DFT results

| Formula | Case | Theory | Remark | Transition-state Bader charge of the reacting Ru atom [e] | Transition-state Bader charge of the reacting C atom [e] | Transition-state Bader charge of the reacting H atom [e] |
|---|---|---|---|---|---|---|
| clean Ru(0001) | reaction Ru(EtCp)2 → C14H17Ru* + H* (by C-H scission; Ru(EtCp)2 = bis(ethylcyclopentadienyl)ruthenium) at a full inhibitor layer of ethanol (bound by EtOH → C2H5O* + ½ H2; 5.7 per nm²), cell footprint 1.57 nm² | r2SCAN+rVV10 | the inhibitors move aside, over an unknown barrier | 0.11 | -0.18 | -0.05 |